{"formula": "Hf2GaSb3", "sg": "P-4m2", "case": "face: (0 0 1), rich: Sb", "xc": "r2SCAN+rVV10", "surface energy of the lowest termination of (001) at the Sb-rich limit [J/m²]": 0.86, "work function of the lowest termination of (001) at the Sb-rich limit [eV]": 4.50}